DFT results

wurtzite aluminium nitride (space group P6₃mc, #186), complex of C incorporated on the N sublattice and Ga incorporated on the Al sublattice, charge 0, spin 1/2, about C1 symmetry, nucleus: N with 4 Al at 1.89 to 1.92 Å, 3.01 Å from the atom with the most spin by r2SCAN on HSE06 geometries (remark: in a test radical the isotropic part was over 25% off the all-electron value) -> ¹⁴N isotropic hyperfine coupling constant 8.21 MHz, axial part b of the ¹⁴N hyperfine interaction (A∥ = a_iso + 2b) 3.41 MHz
wurtzite GaN (space group P63mc), Sn on Ga's site next to interstitial F, charge +1, spin 1/2, about C1 symmetry, nucleus: N with 4 Ga at 1.93 to 1.96 Å, 2.74 Å from the atom with the most spin by PBEsol on HSE06 geometries -> ¹⁴N isotropic hyperfine coupling constant 12.6 MHz, axial part b of the ¹⁴N hyperfine interaction (A∥ = a_iso + 2b) 5.29 MHz, C_Q(¹⁴N) 0.18 MHz, Voronoi spin population of the atom 0.102 electrons